Computed values

1. Ni2PtRu6 (No. 164), pressurized to 3 GPa: HSE06 theoretical Eg 0.00 eV
2. Ni4TaZr2Si4 (No. 44): r2SCAN theoretical Eg 0.00 eV